Q: What does TASK on r2SCAN geometries give for ZnO (space group P63mc) doped with 1.2×10²¹ cm⁻³ Mo (2.78% of the Zn sublattice) (periodically repeated neutral impurity with 3m point symmetry, at the pure host's r2SCAN lattice constants, SOC not included) (remark: not checked against measurements; dopant states pin the Fermi level, so the carrier count is an estimate)?
A: The mean energy of the lowest majority-spin Mo d level in the conduction band (above the valence band edge) is 3.46 eV, the bottom of the lowest majority-spin Mo d level in the conduction band (above the valence band edge) is 3.19 eV, the top of the lowest majority-spin Mo d level in the conduction band (above the valence band edge) is 3.62 eV, the filling of the lowest majority-spin Mo d level in the conduction band is 29 % and the share on Mo of the lowest majority-spin Mo d level in the conduction band is 59 %.

Task: estimate the TASK on r2SCAN geometries result for SnO2 (P42/mnm) with a substitutional molybdenum concentration of 1.7×10²¹ cm⁻³ (6.25% of the tin positions) (regularly spaced neutral dopants, constrained to the pristine r2SCAN cell, no SO coupling) (remark: not checked against measurements).
Answer: mean energy of the lowest majority-spin Mo d level in the conduction band (above the valence band edge) 3.00 eV, bottom of the lowest majority-spin Mo d level in the conduction band (above the valence band edge) 2.98 eV, top of the lowest majority-spin Mo d level in the conduction band (above the valence band edge) 3.02 eV, filling of the lowest majority-spin Mo d level in the conduction band 0.0 % and share on Mo of the lowest majority-spin Mo d level in the conduction band 77 %